Calculated properties

compound	case	method	remark	result
hydrogenated a-Si containing 10 atomic percent hydrogen (represented by H12Si108)	reaction Si-H + H2S → Si-SH + H2 of one molecule with one Si-H bond, at one 1.49 Å bond picked as typical, with the attacked Si bonded to 1 H and 3 Si, and the leaving H to 1 Si, with the molecule beside it, before it reacts	r2SCAN+rVV10	a learned potential made the glass; other bonds change too	r(Si_attacked–H_leaving) 1.51 Å; r(Si_attacked–S_molecule) 3.14 Å; r(S_mol···H_transferred) 1.36 Å; distance d between the departing hydrogen and the hydrogen being transferred 1.48 Å
hydrogenated a-SiCN containing 21 atom % H (Si46N32C26H28 supercell)	reaction Si-H + HBr → Si-Br + H2 of one molecule with one Si-H bond, at one 1.49 Å bond picked for a low transition state, with the attacked Si bonded to H at 1.49, N at 1.81, C at 1.94 and C at 2.13 Å, and the leaving H to 1 Si, with the molecule beside it, before it reacts	r2SCAN+rVV10	the glass is a bond-switching model	r(Si_attacked–H_leaving) 1.48 Å; r(Si_attacked–Br_molecule) 3.88 Å; r(Br_mol···H_transferred) 1.46 Å; distance d between the departing hydrogen and the hydrogen being transferred 2.19 Å